{"compound": "Cd1 S5 Se1 Zn5", "space_group": "#156", "system": "+1% biaxial strain in the (11-20) plane", "method": "PBE+D3", "atomic volume [Å3/atom]": 21.0}